## 4H-SiC (P63mc, hexagonal), Al_Si–Cl_C pair, 4H polytype, charge -2, on the C site with 4 Si at 1.88 to 1.90 Å and the Si site with 4 C at 1.88 to 1.89 Å, atom: Cl with 3 Si at 2.15 to 2.61 Å and 1 Al at 2.23 Å, part of the defect
HSE06 ΔSCF on r²SCAN geometries results
remark: such values missed their lab check, which had only other elements
Cl 2p XPS chemical shift vs. Cl on the C site (q = +3): -3.05 eV

## antiferrodistortive SrTiO3, point defect Re_Ti, charge +2, spin 1/2, about C1 symmetry, nucleus: Ti with 6 O at 1.89 to 2.01 Å, 3.95 Å from the atom with the most spin
DD-PBE0 on HSE06 geometries results
remark: some of the distortion may be the host's own
site spin magnetisation (Voronoi-cell integration): 0.015 electrons